Computed values

compound  system  theory  remark  result
Cl_O defect in a-In-Ga-O (In/Ga = 3/1)  EF at the CBM, chemical potentials referenced to ½Cl2 and ½O2  HSE06 (relaxed in HSE06)  a learned potential made the glass; not checked against measurements; the sites that gave a value needn't be typical; some sites trap no further electrons; some of its traps are shallow in r2SCAN, and may ionise in a larger cell  site-to-site standard deviation of the formation energy in charge state -1 0.86 eV
a-InGaZnO (In:Ga:Zn = 2:1:1)  O atom (of a hydroxyl; neighbours Zn at 1.97 Å (which has 4 O), Zn at 2.02 Å (4 O), In at 2.24 Å (6 O); H at 1.006 Å; 1.01 Å from the defect) at interstitial H (charge +1; as a hydroxyl; nearest metals Zn at 2.2 Å, Ga at 2.4 Å, Zn at 2.4 Å, In at 2.6 Å and In at 2.8 Å)  HSE06 on r2SCAN geometries  such values missed their lab check; a learned potential made the glass  ¹⁷O quadrupolar coupling constant C_Q -3.66 MHz; electric-field-gradient (EFG) asymmetry η 0.58
gallium nitride  B-vacancy pair (B_Ga–V_Ga), M_tot = 1 μ_B at q = +2, M_tot = 0 μ_B at q = +1, metastable state at q = +1  DD-r2SCAN  the same atoms are lower as another defect; the spin is unsure; may be a broken-symmetry spin state; such values missed their lab check  reorganisation energy λ for q = +2, starting at the q = +1 equilibrium geometry 0.68 eV; Huang–Rhys factor S for relaxation in charge state +2 from the geometry of charge state +1 17; effective phonon energy at charge +2, +2/+1 configuration coordinate 34 meV; reorganisation energy λ for q = +1, starting at the q = +2 equilibrium geometry 0.66 eV; Huang–Rhys factor S for relaxation in charge state +1 from the geometry of charge state +2 17; effective phonon energy at charge +1, +2/+1 configuration coordinate 34 meV
isolated Cd⁰–Lu⁰ atom pair  head-on impact, CM-frame energies, lowest electronic state obtained  scalar-relativistic MP2  not checked against measurements  internuclear separation at closest approach for E = 1 eV 2.379 Å; internuclear separation at closest approach for E = 3 eV 2.133 Å; internuclear separation at closest approach for E = 10 eV 1.802 Å; internuclear separation at closest approach for E = 30 eV 1.503 Å; internuclear separation at closest approach for E = 100 eV 1.204 Å
non-crystalline Si3N4 with 4.3 surface NH2 and 4.3 surface NH per square nanometer  tricarbonyl(trimethylenemethane)ruthenium adsorbed on a full inhibitor layer of 1,2,4-triazole (bound by triazole + NH2* → C2H2N3* + NH3; 3.4 per nm²), less one molecule per cell,, surface cell area 1.16 nm²  transition-state theory on optB88-vdW//r2SCAN+rVV10  not checked against measurements; one patch of a glass that a learned potential made; the slab has a lower form; with estimated vibrations  Ea(molecular desorption, 250 °C) in the Arrhenius rate law 0.85 eV; 150 °C rate constant for desorption as the intact molecule, as log10(k/s⁻¹) 7.4; 250 °C rate constant for desorption as the intact molecule, as log10(k/s⁻¹) 9.4; 350 °C rate constant for desorption as the intact molecule, as log10(k/s⁻¹) 10.7
a-InGaZnO4 (low density, 5.24 g/cc)  In atom (bonded to 6 O; 2.63 Å from the defect) at interstitial H (charge +1; as a hydroxyl; nearest metals In at 2.4 Å, In at 2.6 Å, Ga at 2.9 Å, Ga at 3.0 Å and Zn at 3.2 Å)  LAK on r2SCAN geometries  such values missed their lab check, which had only other elements; a learned potential made the glass  ¹¹⁵In quadrupole coupling C_Q (eQV_zz/h) -244 MHz
Pca2₁ ZrO2 with 3.12% Mg on cation sites, compensated by vacancies on 1.56% of O sites  +1% biaxially strained (001) film, disorder represented by a single Zr31MgO63 SQS, concerted polarization flip, polar and spacer layers exchanging roles  HSE06 on r2SCAN+rVV10 geometries  -  calculated bandgap (at the transition state) 5.50 eV
reaction Ti(CH3)2Cp2* → Ti(CH2)(CH3)Cp2* + H* on Si-terminated C49-TiSi2(021) (axes a < c < b)  -  rev-vdW-DF2  this method puts whole depositions too far uphill  surface reaction energy ΔE, each adsorbate in its own cell -0.45 eV
TiN(111) covered by a complete O layer continuing the N sublattice, with H on one third of the O atoms  reaction O-H* + HfCl4 → O-HfCl3* + HCl, 0.93 nm² surface unit cell, gas-phase pressure of 10 Pa  transition-state theory on rev-vdW-DF2//r2SCAN+rVV10  this method missed its lab check on sticking probabilities; a higher saddle may lie on the way; includes a surface proton's move; other bonds change too  log10 of the net rate per site in s⁻¹ at 150 °C, ignoring competing reactions 4.2; log10 of the net rate per site in s⁻¹ at 250 °C, ignoring competing reactions 4.1; log10 of the net rate per site in s⁻¹ at 350 °C, ignoring competing reactions 4.1; log10 of the net rate per site in s⁻¹ at 450 °C, ignoring competing reactions 4.0
an isolated pair of neutral Be and O atoms  lowest electronic state found, positive if the O end is positive  scalar-relativistic r2SCAN  -  dipole moment at a separation of 0.25 Å 5.24 D; dipole moment at a separation of 0.3 Å 5.00 D; dipole moment at a separation of 0.35 Å 4.84 D; dipole moment at a separation of 0.4 Å 4.78 D; dipole moment at a separation of 0.45 Å 4.79 D; dipole moment at a separation of 0.5 Å 4.91 D
bilayer-stepped 4H-SiC(000-1), otherwise H-saturated  reaction SiCl3CH3(g) → SiCl2CH3* + Cl* (dissociative adsorption) at two neighbouring atoms of a step's edge (bare Si and bare Si), 2.62 nm² supercell  HSE06-D3(BJ)//r2SCAN+rVV10  r2SCAN+rVV10 missed its lab check on barriers; a barrierless path may exist; a higher saddle may lie on the way; a spin crossing wasn't calculated  reverse activation energy 3.04 eV
the gas-phase dissociation RuCl2Br2 → RuCl2Br + Br  -  CCSD(T)//ωB97X-D3(BJ)  not checked against measurements; some of this molecule's thresholds have a large triples correction  ΔE_diss(0 K) 1.93 eV
CH2C(CH)CH2 adsorbed on N-terminated ε-TaN(10-11)  -  optB88-vdW//rev-vdW-DF2  the same calculation in rev-vdW-DF2 missed its lab check  ΔEf [CH4(g)/H2(g) reference] 2.47 eV
SiOC(CH3)(CHC(CH3)(O)) adsorbed on the Co (0001) facet  -  optB88-vdW//rev-vdW-DF2  the same calculation in rev-vdW-DF2 missed its lab check; some starts fell apart, so it may be short-lived  formation energy relative to CH4(g), H2O(g), SiH4(g) and H2(g) 3.31 eV
gaseous WO2Me  name: methyldioxotungsten  binary-encounter-Bethe (BEB) theory on Hartree-Fock orbitals with an ωB97M-V threshold  not checked against measurements; Hartree-Fock's electronic state may differ from DFT's  total ionisation cross section σ_ion for 70 eV electrons 9.31 Å²; total ionisation cross section σ_ion for 100 eV electrons 9.39 Å²; total ionisation cross section σ_ion for 200 eV electrons 7.88 Å²; total ionisation cross section σ_ion for 500 eV electrons 4.83 Å²; total ionisation cross section σ_ion for 1000 eV electrons 2.99 Å²
wurtzite AlN containing 33.3 at.% yttrium relative to total cations  (0001) film, -2% biaxial strain, one Al32Y16N48 SQS  DFT-r2SCAN  the same calculation in r2SCAN+rVV10 missed its lab check  piezoelectric coupling coefficient kt^2 8.0 %
zinc oxide  interstitial Pd (Pd_i)  r2SCAN with HSE06 band edges  a lower state may be missing; a further charge may be stable  lowest thermodynamically stable charge state 0.00 e
m-Hf0.5Zr0.5O2 (P21/c)  relaxed lattice parameters and positions (zero stress), one Hf16Zr16O64 SQS, no configurational averaging  DFT (LDA)  -  tr(ε^S)/3 (static, relative) 18.5; ε_min^S (static, smallest principal value) 15.0; median principal value of the static relative permittivity tensor, constant strain 19.2; largest principal low-frequency dielectric constant, clamped (fixed strain) 21.2
[Bi(NH3)3(H2O)3]³⁺ in aqueous solution  roughly octahedral, singlet  ωB97M-V/SMD//B3LYP-D4 with 12 explicit outer waters  -  summed IAO partial charge of the outer waters 0.52 e
a-Ga-Zn-O (cation ratio Ga:Zn = 1:1)  Zn atom (bonded to 4 O; 3.80 Å from the defect) at an O vacancy (charge +2; the missing O was bonded to 2 Ga and 2 Zn; nearest metals Ga at 1.8 Å, Ga at 2.4 Å, Zn at 2.5 Å, Zn at 2.8 Å and Zn at 2.8 Å)  DFT-r2SCAN  not checked against measurements; a learned potential made the glass; includes a lasting rearrangement of the glass; without the cell's charged background, about 0.2 eV higher per unit of positive charge; with the core hole its sign may differ  Zn 1s XPS binding energy shift (initial-state approximation) referenced to the mean of all Zn sites in the defect-free film -0.22 eV; initial-state ΔBE(Zn 1s) vs. the same atom without the defect 0.11 eV
a-InGaZnO (In:Ga:Zn = 2:3:1)  In atom (with a share of the trapped electrons; neighbours O at 2.16, 2.17, 2.23 and 2.27 Å; nearest metal Ga at 2.75 Å; 1.75 Å from the defect) at an O vacancy (charge 0; the missing O was bonded to 2 In, 1 Ga and 1 Zn; nearest metals Ga at 1.6 Å, In at 1.7 Å, Zn at 2.1 Å, In at 2.5 Å and In at 3.5 Å)  DFT-r2SCAN  not checked against measurements; a learned potential made the glass; with the core hole its sign may differ  In 1s XPS binding energy shift (initial-state approximation) referenced to the mean of all In sites in the defect-free film 0.43 eV; initial-state ΔBE(In 1s) vs. the same atom without the defect 0.26 eV
a-InGaZnO (In:Ga:Zn = 1:1:4)  In atom (with a share of the trapped electrons; neighbours O at 2.08, 2.18, 2.20 and 2.32 Å; nearest metal Zn at 3.10 Å; 3.29 Å from the defect) at an O vacancy holding one H (charge -1; as H on metal; the missing O was bonded to 4 Zn; nearest metals Zn at 1.9 Å, Zn at 2.1 Å, Zn at 2.1 Å, Zn at 2.8 Å and Zn at 3.0 Å)  r2SCAN ΔSCF  not checked against measurements; a learned potential made the glass; it may ionize in a larger cell; metals trap two of the electrons, and in HSE06 such forms are almost never as stable as charge +1; without the cell's charged background, about 0.2 eV higher per unit of positive charge  In 3d chemical shift in binding energy, referenced to the average of all In sites in the defect-free film -0.52 eV
tetragonal (P42/nmc) HfO2 doped with 6.25 at.% Te (cation basis)  relaxed lattice parameters and positions (zero stress), one Hf30Te2O64 SQS, no configurational averaging  DFT-PBEsol  not checked against measurements; the tetragonal cell is distorted, and is tetragonal only on average  ⟨ε∞⟩ 5.30
gas-phase dissociation CoCp(N2) → Co(N2) + Cp  -  PBE0-D3(BJ)//ωB97X-D3(BJ)  not checked against measurements; a ground state's spin is unsure  ΔE_diss(0 K) 3.69 eV